{"formula": "GaN (gallium nitride)", "case": "germanium–vacancy complex (Ge_Ga–Va_N), net spin 1 μB at charge +1 and 0 μB at charge 0", "xc": "DD-r²SCAN", "remark": "such values missed their lab check", "photoluminescence linewidth at 0 K for recombination of a valence-band hole with the defect in charge state 0 [eV]": 0.38}
{"formula": "4H-silicon carbide", "case": "nitrogen–oxygen complex (N_C–O_C), on the hexagonal site of C and the quasi-cubic site of C, net spin 1 μB at charge 0 and 0 μB at charge -1, in a metastable form at charge -1", "xc": "HSE06", "remark": "one charge is never the lowest (negative U); such values missed their lab check", "photoluminescence linewidth at 0 K for recombination of a valence-band hole with the defect in charge state -1 [eV]": 0.46}
{"formula": "AlN (aluminum nitride)", "case": "carbon–vacancy complex (C_N–Va_Al), net spin 0 μB at charge 0 and 1 μB at charge -1, in a metastable form at charge 0", "xc": "r2SCAN", "remark": "one charge is never the lowest (negative U); the same atoms are lower as another defect; a lower electronic state was found; such values missed their lab check", "PL FWHM (0 K, electron capture, initial charge 0) [eV]": 0.41}
{"formula": "baddeleyite-type hafnium oxide", "case": "carbon–vacancy complex (C_O–Va_O), on the O site with 4 Hf neighbours at a mean 2.20 Å and the O site with 3 Hf neighbours at a mean 2.08 Å, net spin 1 μB at charge +3 and 0 μB at charge +2, in a metastable form at charge +3", "xc": "HISS", "remark": "it has rearranged away from the named sites; one charge is never the lowest (negative U); the host also self-traps holes; such values missed their lab check", "photoluminescence linewidth at 0 K for recombination of a valence-band hole with the defect in charge state +2 [eV]": 0.49}
{"formula": "diamond cubic Si", "sg": "Fd-3m", "case": "Ga on Si's site next to Ga on Si's site, net spin 1 μB at charge -1 and 0 μB at charge -2", "xc": "HISS", "remark": "the pair isn't bound at some charges; such values missed their lab check", "photoluminescence linewidth at 0 K for recombination of a valence-band hole with the defect in charge state -2 [eV]": 0.18}